Ge1 O6 Pd2 (Pnnm, no. 58)
functional: r2SCAN
conduction-band density-of-states effective mass: 2.5 m_e
effective density of states in the conduction band at room temperature: 1e+20 cm⁻³
energy difference between the first and second conduction bands: 0.69 eV
effective mass of a hole (m*$_{h}$): 2.7 m_e
hole density-of-states effective mass: 6.3 m_e
effective density of states for holes at room temperature: 3.9e+20 cm⁻³